Ge5SiN8 in R-3m, -1.6% biaxial strain in the (0001) plane by PBE0@PBE -> computed smallest direct gap 4.138 eV
WRh in P-6m2 by vdW-DF-C09 -> lowest optical phonon at the zone centre (negative if imaginary) 141.0 cm⁻¹